Within AM05, S₂TeZn₃ (P6₃mc) is found to have an average electron effective mass of 0.14 m0. Mo₇Ta (P4/mmm) (-2.4% [110] uniaxial strain) was studied in BLYP (remark: doubtful), where its electronic DOS in a window of about ±0.2 eV centered on the Fermi energy equals 0.528 states/eV per atom. ordered TiCo₂Ga₀.₅Al₀.₅ (P4/mmm) (P4/mmm ordering, 67% unlike pairs) was studied in PET-OMat-S (machine-learned potential), where its V/N equals 12 Å³ per atom. Within vdW-DF-cx, La₂P₂Pd (P6₃/mmc) (at 1.5 GPa) is found to have an electronic DOS in a window of about ±0.2 eV centered on the Fermi energy of 0.292 states/eV per atom.